Simulation summary

1. Ba3PdBr4 (I4/mcm): r2SCAN+rVV10 mass fraction released as Br in the first step 9.5 %